MgO6PbPu [P-31c, No. 163]
functional: r2SCAN
N(E_F) with SOC: 0.22 per eV per atom

AlBa2Ge4Zn3 [P-4m2, No. 115]
functional: r2SCAN
⟨ε_2^inter⟩ (800–2500 nm): 15

O3PbZr [Pnma, No. 62]
functional: r²SCAN+SOC
spin-orbit-induced spin splitting in the valence band: 0.00 meV
valence-band spin-splitting coefficient α: 0.00 eV Å
conduction-band spin splitting: 0.00 meV
CB spin-splitting coefficient α: 0.00 eV Å

Mn2PdTe4 [Fd-3m, No. 227]
functional: r²SCAN+rVV10
mean atomic volume: 25.6 Å³ per atom

AlPdRuSc [Pmmm, No. 47]
functional: r2SCAN
average net Bader charge per Sc atom: 1.55 e
average net Bader charge per Ru atom: -1.59 e
average net Bader charge per Pd atom: -1.48 e
average net Bader charge per Al atom: 1.52 e

MoTiVZn [P4mm, No. 99]
functional: r2SCAN
calculated E_g: 0.00 eV

NbNi15Sn4 [P4/mmm, No. 123], 119Sn Mössbauer resonance
functional: r2SCAN
average isomer shift relative to CaSnO3 or SnO2: 1.38 mm/s

Ti3PN2 [P63/mmc]
functional: r2SCAN
real part ε_1 of the complex permittivity for 633 nm light: -17
ε″(633 nm): 16

Ag3Cl6I2Ru [C2/m, No. 12]
functional: r²SCAN+rVV10
total magnetic moment per atom: 0.00 μB/atom

As4Rh6Sr [P-6m2, No. 187]
functional: r2SCAN
bulk modulus B: 179 GPa

scheelite CrErO4
functional: r²SCAN+U
O NQCC (absolute value): 3.26 MHz
highest O NQR frequency: 0.911 MHz

BaCu3In2 [Cmcm, No. 63]
functional: r2SCAN
R at λ = 450 nm: 57 %
R at λ = 550 nm: 60 %
R at λ = 633 nm: 64 %
R at λ = 650 nm: 64 %

ZnGa5Bi [P4/mmm]
functional: r2SCAN
N(E_F) with SOC: 0.38 per eV per atom

CuH6Sr2 [I4/mmm, No. 139]
functional: r2SCAN
imaginary part of the interband dielectric function at 3 eV: 1.5
imaginary part of the interband dielectric function at 5 eV: 2.4

O11Sn4Sr4 [Pm, No. 6]
functional: r²SCAN shifted to the HSE06 gap
calculated offset of the absorption onset above the band gap: 0.80 eV
photon energy at which the direct absorption coefficient reaches 10 μm⁻¹: 2.24 eV
theoretical maximum power conversion efficiency of a 0.5 μm thick solar cell from direct absorption: 9.6 %

CuAgZn6 [Pmm2]
functional: r2SCAN
ω_p: 7.94 eV
rms electron group velocity at E_F: 12.6 ×10⁵ m/s
resistivity–mean free path product (ρλ): 10.2 ×10⁻¹⁶ Ω m²
minimum plasma energy ħω_p: 7.42 eV
ħω_p (max): 8.66 eV
product of resistivity and electron mean free path along the most favourable axis: 9.10 ×10⁻¹⁶ Ω m²

NH4PdCl3 [P-4m2]
functional: r2SCAN
total magnetic moment per atom: 0.00 μB/atom

C24H30N4O6P2 [P-1, No. 2]
functional: r²SCAN+rVV10
elastic stiffness constant C11: 20.2 GPa
elastic stiffness constant C12: 16.8 GPa
elastic stiffness constant C13: 18.4 GPa
elastic stiffness constant C22: 36.1 GPa
elastic stiffness constant C23: 14.7 GPa
elastic stiffness constant C33: 30.4 GPa

F2GeH4N2 [C2/m, No. 12]
functional: r²SCAN+rVV10 shifted to the HSE06 gap
refractive index at 589 nm for light polarized nearly perpendicular to the ab plane: 1.62
589 nm refractive index along an indicatrix axis inclined at 3° to a: 1.63
n_b(589 nm): 1.69

Ni8SnY3 [R3m, No. 160]
functional: r2SCAN
Y 4d contribution to N(E_F) in states per eV per Y atom: 0.47
Ni 3d contribution to N(E_F) in states per eV per Ni atom: 0.76
Sn 5s contribution to N(E_F) in states per eV per Sn atom: 0.034
Sn 5p contribution to N(E_F) in states per eV per Sn atom: 0.65

Eu2H6Mn [Fm-3m, No. 225]
functional: HSE06
calculated smallest direct band-gap energy E_g,dir: 1.97 eV

CrMn2Ru5 [Cm]
functional: r2SCAN
logarithmic volume derivative of the magnetic moment: 1.63
bulk modulus: 208 GPa

Nb3Mo4 [I4/mmm]
functional: r2SCAN
remark: metallic, and in good metals electrons carry most of the heat
bulk/shear modulus ratio: 2.66
longitudinal elastic wave velocity (v_l): 6.05 km/s
transverse wave speed c_T: 3.03 km/s
v_m: 3.40 km/s
Debye characteristic temperature: 397 K
minimal lattice thermal conductivity (k_min): 1.0 W/mK

Ba3MgRhO6 [R-3c]
functional: r2SCAN
hole eff. mass (ab plane): 5.3 mₑ
m*_h,∥c: 1.8 mₑ